Calculations on Ta2PtNiSi2 in P21/m with PBEsol yield an average distance from the Ta site to its first coordination shell of 2.846 angstrom. With PBEsol, we obtain for monoclinic TaSi3CGe3 in Cm an average distance from the Ta site to its first coordination shell of 2.113 angstrom. With PBE, we obtain for monoclinic ditantalum hydride in C2/m an average distance from the Ta site to its first coordination shell of 1.932 angstrom. With PBE, we obtain for monoclinic TaSi3C2Ge2 in Pm an average distance from the Ta site to its first coordination shell of 2.255 angstrom.